Calculated properties

crystal	system	method	remark	shortest distance from the molecule's H to the surface's O [Å]	height of the precursor's Mo above the undisturbed layer's top heavy atom [Å]	net Bader charge of the adsorbed molecule [e]
amorphous SiO2 surface with an OH density of 4.1 nm⁻²	bis(ethylbenzene)molybdenum adsorbed on a full inhibitor layer of (dimethylamino)trimethylsilane (bound by SiMe3(NMe2) + H* → SiC3H9* + C2H7N; 2.8 per nm²), 1.45 nm² of surface per supercell	r²SCAN+rVV10	one patch of a glass that a learned potential made; the slab has a lower form	2.50	1.8	0.01